We ran transition-state theory on r2SCAN+rVV10 (no better than guessing on published processes) on the initial uptake of MoF6 with no inhibitor on Si0.5Ge0.5(100)-(2×1), with one H on each dimer atom versus amorphous Si3N4 with 4.3 NH2 and 4.3 NH per nm² (10 Pa precursor partial pressure) (remark: this method missed its lab check on sticking probabilities; first steps on ideal surfaces, not a film's selectivity; one patch of a glass that a learned potential made; the slab has a lower form; this approach missed its lab check on selectivity; uptake on H-terminated SiGe may be too high) and found that its log10(rate on H-terminated SiGe / rate on Si₃N₄) at 400 °C is -5.8 and its log10(rate on H-terminated SiGe / rate on Si₃N₄) at 550 °C is -4.2.